Within r2SCAN with semicore states, an O atom (bonded to 1 Ga and 2 Zn at 1.82 to 1.93 Å) in amorphous InGaZnO4 quenched at 270 K/ps (defect-free, quenched sample 1) (remark: such values missed their lab check; a learned potential made the glass) is found to have a ¹⁷O quadrupolar coupling constant C_Q of 4.03 MHz.